Calculated properties

With transition-state theory on rev-vdW-DF2//r²SCAN+rVV10, we obtain for the reaction [C4H12NSi]* + Ru(PhEt)(Et-chd) → [C4H12NSi]Ru(PhEt)* + Et-chd (Ru(PhEt)(Et-chd) = (1-ethyl-1,4-cyclohexadiene)(ethylbenzene)ruthenium) at a full inhibitor layer of bis(dimethylamino)dimethylsilane (bound by SiMe2(NMe2)2 + H* → SiC4H12N* + C2H7N; 2.1 per nm²) on amorphous SiO2 surface bearing 4.1 OH groups per nm² (in-plane cell area 1.45 nm², pressure of the gas 10 Pa) (remark: not checked against measurements; a spectator ligand has slipped on or left its metal; from a constrained structure, not a true saddle; one patch of a glass that a learned potential made; the separated products may be too high; the slab has a lower form; the true top may be higher; with estimated vibrations) a log10 of the net turnover frequency in s⁻¹ at 150 °C, neglecting competing reactions of -37.7, a log10 of the net turnover frequency in s⁻¹ at 250 °C, neglecting competing reactions of -30.9 and a log10 of the net turnover frequency in s⁻¹ at 350 °C, neglecting competing reactions of -26.3.